- BaAs$_2$ in Pc, C$_\text{As}$ center, site 2a at 0.11 0.49 0.24, in the growth that favours it most: r2SCAN+rVV10 with HSE06 band edges formation energy with the Fermi level at midgap 2.91 eV
- BaCF in C2/m, (001) surface plane, F termination above Ba: r2SCAN meta-GGA surface energy σ 0.37 J m-2
- tetragonal barium titanium oxide in P4mm, P$_\text{O}$ center, site 1b at 0.5 0.5 0.04: HSE06 hybrid DFT (remark: further charges may be stable; By its imaginary polar vibration the perfect crystal would distort at 0 K, and these numbers are for the undistorted form) transition level ε(+3/−1) measured from the VBM 2.58 eV, transition level ε(+3/−1) measured down from the CBM 0.77 eV
- Ba$_2$CaPd$_3$O$_6$ in Fmmm, Pd$_\text{Ca}$ center: r2SCAN with HSE06 band edges transition level ε(+1/0) measured from the VBM 0.68 eV, transition level ε(+1/0) measured down from the CBM 2.38 eV, transition level ε(0/−1) measured from the VBM 1.57 eV, transition level ε(0/−1) measured down from the CBM 1.49 eV, transition level ε(−1/−2) measured from the VBM 2.37 eV, transition level ε(−1/−2) measured down from the CBM 0.69 eV